{"compound": "LaAu5", "space_group": "P6/mmm", "system": "Sc substituting for La, 1 in 6", "method": "r2SCAN", "a [Å]": 5.536, "c [Å]": 4.725, "average distance from the dopant site to its 6 nearest neighbors [Å]": 3.039, "volumetric strain based on volume per atom [%]": -0.944}
{"compound": "Ca3Pd2In3Ge", "space_group": "P31m, trigonal", "method": "r2SCAN", "a [Å]": 7.645, "c [Å]": 4.107}